Ba2BiSbO6 [R-3] / DFT (r2SCAN) / enthalpy of formation: -2.24 eV/atom
Li4OI2 [I4/mmm] / DFT (r2SCAN) / net magnetization: 0.00 Bohr magnetons per atom